* Sc4As3Se (Pm-3m, cubic): PET-OMAD-S (machine-learned potential) formation enthalpy -1.5 eV/atom
* Sc2HgSe4 (P-42m, tetragonal), at the lattice parameters of HgGa2Se4: r²SCAN lowest zone-center optical phonon frequency (negative if imaginary) 22.72 cm-1
* Nb2Ta2Zr (C2/m, monoclinic): r²SCAN (remark: without LO-TO splitting) highest Γ-point phonon frequency 153 cm-1
* CuMgKSe2 (P2/c, monoclinic), external pressure of 2 GPa: r²SCAN maximum first-shell bond length around magnesium 2.577 Å, volumetric strain -8.605 %
* ZnSiN2 (R3m, rhombohedral): MS2 calculated direct gap Eg,dir 0.863 eV
* paramontroseite VO2, applied [001]–[100] shear of +5.4%: LDA magnetic moment per atom 0.3 μ_B/atom
* Zr2GaC (P63/mmc): r²SCAN volume 17 Å³ per atom
* tetragonal IrV, applied [110]–[001] shear of +3.6%: r²SCAN lowest zone-center optical phonon frequency (negative if imaginary) 165.3 cm-1
* Mg2CaAsSb (P3m1, trigonal): r²SCAN unit cell dimension a 4.505 Å, c lattice constant 7.358 Å, volumetric mass density 3.664 g/cc, average nearest-neighbor distance 2.808 Å
* Ti3N2O3 (Cmcm): PET-OMAD-S (machine-learned potential) volume 11 Å³ per atom
* Zr2Rh6B (Fm-3m): PET-MAD-S 1.6 (machine-learned potential) lowest zone-center optical phonon frequency (negative if imaginary) 88.28 cm-1
* Rb6Fr2Te3Se (Fmm2, orthorhombic): r²SCAN volumetric mass density 3.728 g/cc, average nearest-neighbor distance 3.633 Å, unit cell dimension a 12.14 Å, lattice constant b 12.15 Å, c lattice constant 17.16 Å, mean nearest-neighbour (NN) distance of tellurium for a coordination number of 8 3.753 Å
* Pd2MgCu3 (P4/mmm): BEEF-vdW formation enthalpy -0.2 eV/atom
* GaAlPN (P-4m2): r²SCAN density of states within about 0.2 eV of the Fermi energy 0.059 states/eV per atom, G_Hill 75.53 GPa, E_VRH 189.2 GPa, C11 246.6 GPa, C12 45.52 GPa, C13 95.73 GPa
* CuMo3 (Pm-3n, cubic): GGA-PBEsol G_Hill 108.2 GPa, E_VRH 284.6 GPa, C11 480.2 GPa, C12 145.9 GPa, C44 80.23 GPa, νH 0.316
* SnNiO2 (P63/mmc, hexagonal): PET-OMat-S (machine-learned potential) (remark: not the ground state) volume 13 Å³ per atom
* TaMgN2 (R-3m, rhombohedral): GGA-PBEsol (remark: without LO-TO splitting) highest Γ-point phonon frequency 689 cm-1
* Bi3AuNi (P21/m, monoclinic): r²SCAN (remark: without LO-TO splitting) highest Γ-point phonon frequency 204 cm-1
* Al4P3Sb (Amm2, orthorhombic), under uniaxial strain of +1% in the [100] direction: vdW-DF3-opt2 volume 23 Å³ per atom
* Mg4CsP3 (P4/mmm, tetragonal): GGA-PBEsol formation enthalpy -0.7 eV/atom
* Ta3Nb3S4 (Amm2): HSE06+D3(BJ) (remark: doubtful: it relaxed to a cell whose proportions differ from the given one's by over 8%) formation enthalpy -0.9 eV/atom
* FeSi-type RuSi: PET-MAD-S 1.6 (machine-learned potential) volume 13 Å³ per atom
* ZnLuMg (P-62m, hexagonal): HSE volume 22 Å³ per atom
* L12 NbZn3 (Pm-3m): GGA-PBEsol (remark: without LO-TO splitting) highest Γ-point phonon frequency 252 cm-1